Simulation summary

HSE06 gives a (0001) slab of HgP2 (R3m, #160) (P termination above P and Hg, from the bulk band edges) an IP of 5.36 eV.
r²SCAN+U predicts that a (001) slab of BiMnGeO5 (C2/c, #15) (half a plane of Mn termination above O, from the bulk band edges) has an IP of 6.61 eV.
HSE06 predicts that a (100) slab of åkermanite-type Sr2CoSi2O7 (O termination above Sr, from the bulk band edges) has an IP of 6.44 eV.
HSE06 gives a (100) slab of Cu4Mo5O17 (P-1, #2) (half a plane of O termination above O, half a plane of O and O, from the bulk band edges) an IP of 6.42 eV.
HSE06 predicts that the (10-1) surface of LaNb3O9 (P21/m) (ending in La over 2 O, from the bulk band edges) has an IP of 6.80 eV.
HSE06 predicts that the (010) surface of Cu2HgSiS4 (Pmn21) (ending in 2 S over 2 Cu, from the bulk band edges) has an IP of 5.85 eV.
HSE06 gives a (010) slab of calcium metagermanate perovskite (Pnma, #62) (O termination above Ge, from the bulk band edges) an IP of 8.19 eV.
HSE06 gives a (101) slab of MgGa2SiN4 (I-42m, #121) (half a plane of Mg termination above N, from the bulk band edges) an IP of 6.08 eV.
r2SCAN gives a (2-21) slab of Na4MoO2N2 (P-1, #2) (Na (out of Na4MoO2) termination above N, Na3MoO2 (out of Na4MoO2) and N, from the bulk band edges) an IP of 4.00 eV.
HSE06 predicts that the (021) surface of CoC4N2H4Cl2 (Cmmm) (ending in 0.5 Cl (out of C2Cl) over 2 H, C2Cl0.5 (out of C2Cl) and CoN2, from the bulk band edges) has an IP of 7.04 eV.
HSE06 gives a (010) slab of Ca2RhNbO6 (P21/c, #14) (half a plane of O termination above half a plane of O, Ca, O, RhNb, O, Ca, 2 O, 2 O and Ca, from the bulk band edges) an IP of 7.02 eV.
HSE06 gives the (101) surface of Cu3Mn2F12·12H2O (P-1) (ending in 4 H over 2 F, from the bulk band edges) an IP of 7.28 eV.
HSE06 gives a (001) slab of SbS2 (C2/m, #12) (Sb termination above S, from the bulk band edges) an IP of 5.07 eV.
HSE06 gives a (10-10) slab of β-silicon nitride (Si termination above N, from the bulk band edges) an IP of 6.93 eV.
HSE06 gives a (010) slab of Ga3Al2P3S3 (Pmm2, #25) (GaP termination above GaP and GaP, from the bulk band edges) an IP of 5.83 eV.
HSE06 gives a (10-1) slab of KLi2(OH)3 (P21/m, #11) (H termination above KH, from the bulk band edges) an IP of 5.42 eV.